formula	space group	case	functional	remark	result
HfC	Fm-3m	dissolved Mn, rich limits set by the pure elements or spontaneous vacancies, ignoring other compounds	PBEsol on r2SCAN geometries	the same calculation in r2SCAN missed its lab check; this route is in doubt	equilibrium E$_a$ for Hf-vacancy-assisted diffusion from the ground-state site, Hf-rich 11.88 eV; equilibrium activation energy for diffusion by the Hf vacancy mechanism, relative to its most stable site (C-rich limit) 10.66 eV
manganese cluster (n = 6) on a monolayer MoSe$_2$ support	-	lowest flat-lying form	r2SCAN+rVV10	the flat form isn't level	closest Mn···Mn contact within the cluster 2.61 Å; shortest interatomic distance to Se in the surface 2.48 Å; Σq_Bader over the cluster atoms 2.02 e; cluster net spin magnetic moment from Hirshfeld analysis 1.3 Bohr magnetons; adhesion energy of the cluster to the support, without cluster relaxation energy (positive = attractive) 3.88 eV
a-In–Ga–Zn–O with cation ratio In:Ga:Zn = 3:2:1	-	In atom (bonded to 5 O at 2.06 to 2.32 Å) (the higher in coupling of 2 such), defect-free, quenched sample 7	LAK on r2SCAN geometries	such values missed their lab check, which had only other elements; a learned potential made the glass	¹¹⁵In quadrupolar coupling constant C_Q 450 MHz
bare NiSi(010), in the setting Pnma, whose b is the shortest axis	-	surface Si atom (bonded to 4 Ni, and to S of the adsorbate; level with the adsorbate-free surface's top heavy atom) beside reacted BuSH (split into C4H9S (on Si) and H (on Si)), coverage 0.89 per nm²	PBEsol ΔSCF on r2SCAN+rVV10 geometries	its lab check passed, but had no case like this; the thin slab distorts; the surface is metastable, as it has a lower form; other products may be lower	Si 2p3/2 binding energy (referenced to the Fermi level, calibrated to one measured line) 99.66 eV; Si 2p3/2 chemical shift referenced to the substrate's own Si 2p3/2 line -0.11 eV